Calculated properties

r²SCAN+D3(BJ)-ATM gives K3Sc3Te5Se in Cm (remark: doubtful: it includes the strain energy of another functional's geometry) a mixing energy relative to KScSe2 and KScTe2 in the R-3m structure of 9.396 meV/atom.